First-principles data

| compound | space group | system | method | computed band gap [eV] | lab value |
|---|---|---|---|---|---|
| monoclinic yttrium scandate | P2$_{1}$/m | - | HSE | 5.8 | YScO3 (phase not stated): band gap 5.8 eV (film, co-sputtered on Ge) |
| ScGa3O6 | R3 | - | HSE | 4.8 | - |
| Zr | - | (0001) film, about 13 Å thick | GGA-PBEsol | 0.0 | - |
| tetragonal ordered Hf$_{0.2}$Zr$_{0.8}$N | I4/m | - | GGA-PBEsol | 0.0 | - |
| hexagonal ordered Cs$_{3}$OI$_{0.5}$Cl$_{0.5}$ | P-6m2 | - | HSE06@PBE | 3.1 | - |
| trigonal Ni-Au-In compound Ni$_{2}$AuIn$_{2}$ | P3m1 | - | GGA-PBEsol | 0.0 | - |
| orthorhombic ordered Sn$_{0.5}$Ge$_{0.5}$N | Ima2 | (010) surface, slab thickness = 11.7 Å | LDA | 0.7 | - |
| tetragonal ordered Al$_{0.5}$Ga$_{0.5}$N | P4/mmm | - | GW (G₀W₀@PBEsol) | 2.4 | - |
| Pb3SSe2 | P-3m1 | - | HSE06@PBE | 0.8 | - |
| ScInN2 | Cmmm | (010) surface, 11.5 Å film | GGA-PBE | 0.2 | - |
| orthorhombic ordered Cd$_{0.25}$Mg$_{0.75}$Se$_{0.25}$Te$_{0.75}$ | Pmm2 | - | HSE06@PBE | 2.5 | - |
| CoAl | Pmmn | (100) surface, 6.7 Å film | GGA-PBE | 0.0 | bulk CoAl (Pm-3m): band gap 0 eV (metallic, no gap) |
| W3MoSe4Te3S | Pm | - | HSEsol | 1.1 | - |
| cubic cesium lead chloride | - | - | GW (G₀W₀@PBE) | 3.3 | - |
| Pb3STe2 | I4/mmm | - | r²SCAN | 0.5 | - |
| IrCu | P-6m2 | (11-20) surface, 8.0 Å film | GGA-PBE | 0.0 | - |
| tetragonal ordered Sn$_{0.25}$Ge$_{0.75}$ | P-4m2 | - | rVV10 | 0.0 | - |
| In2Hf2O7 | C2/m | (010) surface, 4.5 Å film | HSE06@PBE | 4.1 | - |
| MnVO4 | Cmmm | - | rev-vdW-DF2 | 0.0 | - |
| orthorhombic ordered FeS$_{0.25}$Te$_{0.75}$ | Fmm2 | - | LDA | 0.0 | - |
| monoclinic ordered Sn$_{0.5}$Ge$_{0.5}$Se | P2$_{1}$/m | - | GLLB-SC | 1.1 | - |
| monoclinic ordered Na$_{0.5}$Li$_{0.5}$BO$_{2}$ | Pc | - | MS2 | 5.3 | - |
| orthorhombic rubidium selenide (Rb$_{2}$Se$_{3}$) | Cmc2$_{1}$ | - | HSE06@PBE | 1.4 | - |
| Sn2GeSe6 | C2/m | sheet, 1 layer | HSE06+D3(BJ) | 1.0 | - |